Calculated properties

r²SCAN gives YSc5Rh6 (space group Cmmm) a reflectance at a wavelength of 450 nm of 29 %, a reflectance at a wavelength of 550 nm of 45 %, a reflectance at a wavelength of 633 nm of 57 % and a reflectance at a wavelength of 650 nm of 58 %.
r²SCAN+rVV10 predicts that Sr$_6$Bi$_2$NS (space group Fm$\bar{3}$m, cubic) has a reflectance at a wavelength of 450 nm of 37 %, a reflectance at a wavelength of 550 nm of 29 %, a reflectance at a wavelength of 633 nm of 22 % and a reflectance at a wavelength of 650 nm of 21 %.
r²SCAN predicts that La$_4$PdGe (space group Pmmn, orthorhombic) has a reflectance at a wavelength of 450 nm of 53 %, a reflectance at a wavelength of 550 nm of 57 %, a reflectance at a wavelength of 633 nm of 56 % and a reflectance at a wavelength of 650 nm of 56 %.
r²SCAN predicts that Ni (space group P63/mmc) has a reflectance at a wavelength of 450 nm of 71 %, a reflectance at a wavelength of 550 nm of 69 %, a reflectance at a wavelength of 633 nm of 71 % and a reflectance at a wavelength of 650 nm of 70 %.
r²SCAN+U predicts that Rb3Cu2F6 (space group I4/mmm) has a reflectance at a wavelength of 450 nm of 4 %, a reflectance at a wavelength of 550 nm of 4 %, a reflectance at a wavelength of 633 nm of 3 % and a reflectance at a wavelength of 650 nm of 3 %.
r²SCAN predicts that B2 ScCu has a reflectance at a wavelength of 450 nm of 28 %, a reflectance at a wavelength of 550 nm of 37 %, a reflectance at a wavelength of 633 nm of 47 % and a reflectance at a wavelength of 650 nm of 49 %.
r²SCAN predicts that La$_4$RhSb (space group C2/c, monoclinic) has a reflectance at a wavelength of 450 nm of 42 %, a reflectance at a wavelength of 550 nm of 47 %, a reflectance at a wavelength of 633 nm of 52 % and a reflectance at a wavelength of 650 nm of 53 %.
r²SCAN predicts that LiYbGaF$_6$ (space group P$\bar{3}$1c, trigonal) has a reflectance at a wavelength of 450 nm of 5 %, a reflectance at a wavelength of 550 nm of 4 %, a reflectance at a wavelength of 633 nm of 2 % and a reflectance at a wavelength of 650 nm of 2 %.